| Crystal | Space group | Theory | Calculated band gap [eV] |
|---|---|---|---|
| KNa2P | Pmmn | r2SCAN+D3(BJ) | 0.70 |